Calculated properties

Task: estimate the HSE06 with spin-orbit coupling where it matters, at 300 K result for orthorhombic Sr₂Cd₂SbAsF₂ (space group Pmma) (carriers: holes).
Answer: HSE06 density-of-states hole mass mdh 1.15 m_0